| formula | space group | method | result | expt. |
|---|---|---|---|---|
| trigonal ZnMgSeS | No. 156 | HSE06 hybrid DFT | computed minimum direct energy gap 3.05 eV; computed band-gap energy (incl. SOC) 2.92 eV; ρ 3.62 g cm⁻³; E_compound − E_competing phases 19 meV/atom | - |
| gallium nitride | - | HSE06 hybrid DFT | computed minimum direct energy gap 3.25 eV | band gap = 3.4 eV (2H) |
| Cu2O | Pn-3m | HSE06 hybrid DFT | computed minimum direct energy gap 2.03 eV | band gap = 2.0 eV (bulk) |
| MgAu2F8 | P21/c | HSE06 hybrid DFT | computed minimum direct energy gap 4.20 eV | - |
| orthorhombic Y2CaS4 | No. 62 | HSE06 hybrid DFT | computed minimum direct energy gap 2.46 eV | - |
| monoclinic InHgCuTe3 | No. 9 | HSE06 hybrid DFT | computed minimum direct energy gap 0.60 eV | - |
| orthorhombic AlGaAsP | No. 24 | HSE06 hybrid DFT | computed minimum direct energy gap 2.21 eV; ρ 3.89 g cm⁻³; E_compound − E_competing phases 21 meV/atom | - |
| tetragonal barium metatantalate | No. 83 | HSE06 hybrid DFT | computed minimum direct energy gap 4.39 eV | BaTa2O6 (tetragonal, P4/mbm): band gap = 3.8 eV |
| trigonal MgGeTeO6 | No. 163 | HSE06 hybrid DFT | computed minimum direct energy gap 4.88 eV | - |
| CdAu2GeTe2Se2 | C2 | HSE06 hybrid DFT | computed minimum direct energy gap 1.86 eV | - |
| CuIn3Se5 | P1 | HSE06 hybrid DFT | computed minimum direct energy gap 1.24 eV; computed band-gap energy (incl. SOC) 1.18 eV; ρ 5.35 g cm⁻³; E_compound − E_competing phases 5 meV/atom | CuIn3Se5 (phase not stated): band gap = 1.18 eV (ordered vacancy compound) |
| monoclinic Al4PbCaO8 | No. 4 | HSE06 hybrid DFT | computed minimum direct energy gap 5.13 eV | - |